When the gas-phase reaction RhF6 + CH3SH → Rh(CH3S)F5 + HF is calculated with ωB97X-D3(BJ) (remark: spin-contaminated; a ground state's spin is unsure; a species has a lower, rearranged form), the interatomic distance R(Rh-S) of the newly created bond in the first product is 2.35 Å, the first-product Mayer bond order for the newly created Rh–S bond is 0.74 and the q_Rh (Hirshfeld, product 1) is 0.81 e.